Calculated properties

Within DFT-PBE, trigonal C2SiZr [P3m1] (P3m1 site ordering, fraction of unlike pairs = 12%) is found to have an energy per atom referenced to the P63mc atomic arrangement of -67.95 meV/atom.
trigonal AlCCrTi [P-3m1] (P3m1 site ordering, fraction of unlike pairs = 17%) was studied in DFT (LDA) (remark: doubtful: it includes the strain energy of another functional's geometry), where its energy per atom referenced to the P63mc atomic arrangement equals 37.24 meV/atom.